| Crystal | Symmetry | Functional | Remark | Energy of mixing ΔE_mix (reference states: SiO2 and WO2, both in space group P42/mnm) [meV/atom] |
|---|---|---|---|---|
| tetragonal WSiO4 | #109 | SOGGA | doubtful: the cell and its end members may not have kept one structure | 199.2 |
| orthorhombic WSi3O8 | #71 | PET-OMAD-S (machine-learned potential) | doubtful: the cell and its end members may not have kept one structure | 214.4 |